DFT results

* sapphire (aluminium oxide), Va_Al, charge +2, spin 3/2, about C1 symmetry, nucleus: O with 3 Al at 1.85 to 1.95 Å, 3.06 Å from the atom with the most spin: HSE06 (remark: a lower, rearranged state exists; the state is in doubt) isotropic part of the ¹⁷O hyperfine tensor -17.1 MHz, ¹⁷O anisotropic hfi parameter (A∥ − a)/2 -39.0 MHz, ¹⁷O quadrupole coupling constant -11.7 MHz, asymmetry parameter η 0.22, N↑ − N↓ in the atom's Voronoi cell 0.740 electrons, PAW-sphere s spin population of the atom 0.012 electrons